{"compound": "tetragonal PbCuBaO₄", "space_group": "I4mm", "method": "GGA-PBEsol", "density of electronic states g(E) within roughly 0.2 eV on either side of the Fermi level [states/eV per atom]": 0.380}